Formula; Space group; Theory; Remark; Result
Sr2CaI6; C2/m; PET-MAD-S 1.6+D3(BJ) (machine-learned potential); without LO-TO splitting; highest Γ-point phonon frequency 188 cm⁻¹
CoCr2Ge; F-43m, #216; r²SCAN; doubtful; "density of electronic states g(E) within roughly 0.4 eV on either side of the Fermi level 0.549 states/eV per atom; spin polarisation of the electronic states near the Fermi level 89.95 %; largest local spin magnetic moment μ_spin 2.614 μ_B"